## Ga1 In1 O4 Zn1 in P2/m, tin–zinc complex (Sn_Ga–Zn_Ga), Ga and Zn ordered in rows, charge +1, spin 1/2, about C1 symmetry, nucleus: Ga with 5 O at 1.85 to 2.15 Å, 1.94 Å from the atom with the most spin
DD-PBE0 on HSE06 geometries results
e²qQ/h for ⁶⁹Ga: 19.4 MHz
∫(ρ↑ − ρ↓) dV over the atom's Voronoi cell: -0.010 electrons

## bare (100) facet of NiO, reaction NiCl2(PMe3)2* + 2 H* (on O) → Ni vacancy holding 2 H + NiCl2(PMe3)2(g) at a top Ni atom (originally bonded to 5 O), 1.38 nm² cell
RPBE//r2SCAN+rVV10 results
remark: not checked against measurements; another spin state is close in energy
E_des of the etch product: -0.56 eV

## elementary step Si₂H₆_ad → 2 SiH₃_ad on Mo(321) with a Si precoverage of 5.4 × 10¹⁴ atoms/cm², 1.11 nm² cell
harmonic transition-state theory on optB88-vdW//rev-vdW-DF2 results
remark: the same calculation in rev-vdW-DF2 missed its lab check on clean surfaces' barriers; the barrier may be far too high, as the top wasn't joined to the reactant; no saddle, as the path falls straight to the products; further bonds break past the saddle
log10 γ at 300 °C, γ = reaction probability per gas-surface collision: 0.0

## Al1 Ru1 in Pm3̄m, atomic oxygen adsorbed on the (110) surface, unreconstructed, with the step along [1-11], on the vicinal (5 4 -1) surface with terraces 10.9 Å wide, one O per 10.3 Å of step, with O in the terrace's middle, bonded to 1 Al of the terrace and 2 Ru of the terrace
PBEsol results
height relative to the unrelaxed terrace: 1.06 Å
d_min(O-Al): 1.81 Å

## (110) slab in vacuum with 10 cation layers cleaved from bulk rock-salt ZnO (space group Fm-3m), 2×2 cell, with 3 H2O taken up on each face per 51 Å² cell
r2SCAN+rVV10 results
remark: not checked against measurements
avg. bond length of surface O (CN = 4): 1.97 Å
average net atomic charge (Bader) of surface oxygen with 4 cation neighbors: -1.27 e
average M–OH bond length for surface OH coordinated to 2 cations: 2.01 Å
mean Bader charge qB of surface OH species shared by 2 metal centres: -0.68 e
average M–OH bond length for surface OH coordinated to 3 cations: 2.06 Å
mean Bader charge qB of surface OH species shared by 3 metal centres: -0.66 e

## the product complex of the gas-phase ligand exchange SiF4 + Al(N(CH3)2)3 → SiF3N(CH3)2 + Al(N(CH3)2)2F, singlet
ωB97X-D3(BJ) results
S_rel (298 K, 1 bar, separated reactants as zero): -186.6 J/(mol K)
Si–N distance for the extra bond between the two reactants: 1.99 Å
Mayer bond order of the extra silicon–nitrogen bond connecting the two reactant fragments: 0.72
total Hirshfeld charge of the reactant 1 fragment: -0.41 e

## gas-phase OA reaction Ir(acac)(cod) + CH₃CH₂I ⟶ Ir(C₂H₅)I(acac)(cod), acac: acetylacetonate, cod: 1,5-cyclooctadiene
ωB97M-V//ωB97X-D3(BJ) results
quantum tunnelling correction factor at 100 °C from the Eckart model for the highest transition state: 1.1
quantum tunnelling correction factor at 200 °C from the Eckart model for the highest transition state: 1.1
quantum tunnelling correction factor at 300 °C from the Eckart model for the highest transition state: 1
quantum tunnelling correction factor at 400 °C from the Eckart model for the highest transition state: 1

## gas-phase Rh(CH₂CHCH₂)(CO) + SiH₂Cl₂ → Rh(CH₂CHCH₂)(SiH₂Cl)Cl(CO) oxidative addition transition state, singlet path
ωB97X-D3(BJ) results
abs(ν_imag): 205 cm⁻¹
total Hirshfeld charge of the reactant 1 fragment: 0.12 e

## H at the Σ7 (321)[-111] symmetric tilt grain boundary in fcc Ir, interstitial, 1.21 solute atoms per nm²
r2SCAN + Landauer transport results
remark: this method missed its lab check on pure metals' clean boundaries; may not be converged
ΔRA relative to the clean boundary: -0.031 fΩ m²
area-normalized resistance: 0.724 fΩ m²
R̄: 59.2 %
Landauer conductance divided by cross-sectional area: 0.8174 ×10¹⁵ S/m²

## tetragonal P4mm BaTiO₃(001) ferroelectric capacitor with Pt(001) electrodes under short-circuit boundary conditions, 17 cation planes thick, ending in BaO, at -3% biaxial strain, fcc Pt strained to fit the film, abrupt single-domain model
LDA on r2SCAN+rVV10 geometries results
remark: the same calculation in r2SCAN+rVV10 missed its lab check; includes any change in the interface's bonding
ferroelectric modulation of the electron barrier height (polarisation away from minus towards the electrode): -0.25 eV

## gaseous GeH(OMe)3, name: trimethoxygermane
binary-encounter-Bethe (BEB) theory on G0W0 levels//ωB97X-D3(BJ) results
remark: not checked against measurements
rate coefficient for ionization by electron impact (Maxwell–Boltzmann distribution, k_BT_e = 2 eV): 2.6e-16 m³/s
rate coefficient for ionization by electron impact (Maxwell–Boltzmann distribution, k_BT_e = 3 eV): 2.5e-15 m³/s
rate coefficient for ionization by electron impact (Maxwell–Boltzmann distribution, k_BT_e = 5 eV): 1.9e-14 m³/s
rate coefficient for ionization by electron impact (Maxwell–Boltzmann distribution, k_BT_e = 10 eV): 1.1e-13 m³/s

## Ce-doped InGaZnO₄ (R3m, 11.1% of Zn sites substituted, 1.4×10²¹ cm⁻³), crystal with Ga and Zn in separate layers, periodic array of neutral dopants, at the undoped r2SCAN lattice, no spin-orbit coupling
LAK on r2SCAN geometries results
remark: not checked against measurements
electron–dopant coupling strength (RMS matrix element × cell volume, Δk = 0.73 Å⁻¹, 1.51 eV from the CB edge): 6 eV Å³